Computed values

According to SevenNet-l3i5+D3(BJ) (machine-learned potential), Mg$_2$GeO$_4$ (magnesium orthogermanate) (P$\bar{3}$m1, No. 164) has an enthalpy of formation of -2.37 eV per atom.

According to PBEsol+D3(BJ), Zn$_6$S$_3$Se$_2$Te (R3m, No. 160) (remark: doubtful: it includes the strain energy of another functional's geometry) has an enthalpy of formation of -0.61 eV per atom.

According to DFT-LDA, SnTe2 (P63mc) has an enthalpy of formation of -0.12 eV per atom.

According to vdW-DF3-opt1, Ru$_2$CuAl$_3$ (P4/mmm, No. 123) has an enthalpy of formation of -0.57 eV per atom.

At the MACE-MPA-0 (machine-learned potential) level, AlTa$_3$ (Immm, No. 71) shows an enthalpy of formation of -0.10 eV per atom. Experiment gives AlTa3 (phase not stated) a formation enthalpy of -37.2 kJ/mol (298 K, Knudsen effusion mass spectrometry).

At the r²SCAN level, Li$_2$MnCl$_4$ (I$\bar{4}$, No. 82) shows an enthalpy of formation of -1.85 eV per atom.

According to r2SCAN+D3(BJ), CBrN (I4mm, No. 107) has an enthalpy of formation of 0.41 eV per atom. As measured, CBrN (Pmmn) has a formation enthalpy of 33.58 kcal/mol (298 K).

According to PBEsol+D3, AsS (arsenic monosulfide) (F$\bar{4}$3m, No. 216) (remark: doubtful: it includes the strain energy of another functional's geometry) has an enthalpy of formation of 0.44 eV per atom. Experimentally, AsS (realgar (α), P21/c) has a formation enthalpy of -31.3 kJ/mol, or -0.162 eV/atom (298 K).

At the SCAN level, Os2Co3Ge (P-3m1) (remark: doubtful) shows an enthalpy of formation of 0.23 eV per atom.

According to PET-OMat-S (machine-learned potential), NbB$_4$ (Immm, No. 71) has an enthalpy of formation of -0.04 eV per atom.

According to GGA-PBEsol, AuCu$_2$GaS$_4$ (Ama2, No. 40) has an enthalpy of formation of -0.32 eV per atom.

At the PET-OMat-S (machine-learned potential) level, AgCuBrI (P3m1, No. 156) shows an enthalpy of formation of -0.36 eV per atom.

According to PET-MAD-S 1.6 (machine-learned potential), Ba2Mg5Si3 (P4mm) has an enthalpy of formation of -0.34 eV per atom.

At the r²SCAN level, NbIrAgAl (P4$_2$/mmc, No. 131) shows an enthalpy of formation of -0.22 eV per atom.

According to DFT-LDA, Sr2CaPBi (P4/mmm) has an enthalpy of formation of -1.04 eV per atom.

At the BEEF-vdW level, Mn$_4$FeRu$_3$Ni$_4$In$_4$ (P$\bar{4}$3m, No. 215) (remark: doubtful: it includes the strain energy of another functional's geometry) shows an enthalpy of formation of 0.03 eV per atom.

According to MACE-MPA-0 (machine-learned potential), CrCo$_3$ (Pmmn, No. 59) has an enthalpy of formation of 0.03 eV per atom.

According to DFT-LDA, LaNiAs$_2$ (P4/nmm, No. 129) (remark: doubtful: it includes the strain energy of another functional's geometry) has an enthalpy of formation of -0.93 eV per atom.

At the DFT-LDA level, Ti2FeIr2CuGa2 (I-4) (remark: doubtful: it includes the strain energy of another functional's geometry) shows an enthalpy of formation of -0.58 eV per atom.

According to HSE, SnZn$_5$Se$_2$Te$_4$ (P3m1, No. 156) has an enthalpy of formation of -0.55 eV per atom.

At the optB88-vdW level, Cd$_2$Al$_2$Te$_5$ (P$\bar{3}$m1, No. 164) (remark: doubtful: it includes the strain energy of another functional's geometry) shows an enthalpy of formation of -0.38 eV per atom.

According to SevenNet-0 (machine-learned potential), CaLi4Sb2 (R-3m) has an enthalpy of formation of -0.76 eV per atom.

At the MS2 level, Co$_2$Sn$_3$ (P$\bar{3}$m1, No. 164) (remark: doubtful: it includes the strain energy of another functional's geometry) shows an enthalpy of formation of -0.06 eV per atom.

At the PET-OMat-S (machine-learned potential) level, Hf$_2$OsIn (P4/mmm, No. 123) shows an enthalpy of formation of -0.39 eV per atom.